Computed values

V_O in TiN(001)/m-HfO2(010)/TiN(001) with 3.7 additional O/nm², 2.0 Å from the electrode's outer plane at interface 2, at a site bonded to 2 Hf + 1 Ti, 9.4×10¹³ per cm² / r2SCAN meta-GGA (remark: one site in one model; the defect moves or rebonds away from this site; includes another atom's leaving its site; includes a wider rearrangement of the stack; not checked against measurements) / formation energy with EF at the electrode Fermi level, relative to O2 molecules 4.00 eV / energy of O uptake by the electrode from this site onto an interior N site, the N relocating towards or into the interface (negative when downhill) 4.92 eV / O scavenging energy, site to pre-existing electrode N vacancy (negative if favorable) -0.34 eV / ΔE for O transfer from this site to the nearest interface (negative = exothermic) 1.65 eV